Calculated properties

| Formula | System | Method | Remark | Result |
|---|---|---|---|---|
| clean Pt(111) surface | one impact of a neutral 4 eV Xe atom, incident at 45° from the normal, on a line that passes 1.30 Å from Pt at the top and 0.93 Å from Pt at the top, slab at 0 K, depths below the host's highest atom, negative above it | r2SCAN molecular dynamics | one trajectory, not a mean | distance from the impinging particle to its closest neighbor after 160.2 fs of simulation time 2.34 Å; distance from the impinging particle to its closest neighbor after 172.2 fs of simulation time 2.39 Å; distance from the impinging particle to its closest neighbor after 250.2 fs of simulation time 3.15 Å; distance from the impinging particle to its closest neighbor after 286.2 fs of simulation time 3.34 Å; distance from the impinging particle to its closest neighbor after 322.2 fs of simulation time 3.63 Å; distance from the impinging particle to its closest neighbor after 394.2 fs of simulation time 4.42 Å |
| clean W(100) surface | one impact of a neutral 25 eV He atom, incident along the normal, on a line that passes 1.65 Å from W at the top and 1.80 Å from W at the top, slab at 0 K, depths below the host's highest atom, negative above it | r2SCAN molecular dynamics | one trajectory, not a mean | distance from the impinging particle to its closest neighbor after 0.4 fs of simulation time 3.49 Å; distance from the impinging particle to its closest neighbor after 2.3 fs of simulation time 2.93 Å; distance from the impinging particle to its closest neighbor after 4.1 fs of simulation time 2.42 Å; distance from the impinging particle to its closest neighbor after 6.1 fs of simulation time 2.00 Å; distance from the impinging particle to its closest neighbor after 8 fs of simulation time 1.72 Å; distance from the impinging particle to its closest neighbor after 10.1 fs of simulation time 1.44 Å |